Task: estimate the hybrid DFT (HSE06) result for GaInS₂ (R3m).
Answer: calculated Eg^dir 1.86 eV

Q: What does hybrid DFT (HSE06) give for CsSbO₂ (C2/c)?
A: The calculated Eg^dir is 3.40 eV, the calculated Eg^SOC is 3.35 eV, the ρ_calc is 4.81 g/cm3 and the ΔE vs. competing phases is -37 meV per atom.

Q: What does hybrid DFT (HSE06) give for BaCuP (P213)?
A: The calculated Eg^dir is 1.73 eV.

Q: What does hybrid DFT (HSE06) give for FrBaRhH6 (F-43m)?
A: The calculated Eg^dir is 3.92 eV.

Task: estimate the hybrid DFT (HSE06) result for CIPS (copper indium thiophosphate) (Cc).
Answer: calculated Eg^dir 2.69 eV

Q: What does hybrid DFT (HSE06) give for CaBiO2Cl (P21/m)?
A: The calculated Eg^dir is 5.00 eV, the calculated Eg^SOC is 4.45 eV, the ρ_calc is 5.26 g/cm3 and the ΔE vs. competing phases is -64 meV per atom.

Q: What does hybrid DFT (HSE06) give for Sn₃SeS₂ (P2₁/m)?
A: The calculated Eg^dir is 0.91 eV.

Task: estimate the hybrid DFT (HSE06) result for GaCuRb₂F₆ (Fm3̄m).
Answer: calculated Eg^dir 3.01 eV, ρ_calc 4.65 g/cm3 and ΔE vs. competing phases 55 meV per atom

Q: What does hybrid DFT (HSE06) give for double perovskite BiLuSr₂O₆?
A: The calculated Eg^dir is 3.90 eV.

Task: estimate the HSE06+D3 result for AgRbTe (Pnma).
Answer: calculated Eg^dir 1.55 eV, ρ_calc 6.23 g/cm3 and ΔE vs. competing phases -37 meV per atom

Q: What does hybrid DFT (HSE06) give for potassium magnesium phosphate (Pna2₁)?
A: The calculated Eg^dir is 6.49 eV.

Task: estimate the hybrid DFT (HSE06) result for PdBeLiBr₅ (Pm).
Answer: calculated Eg^dir 2.51 eV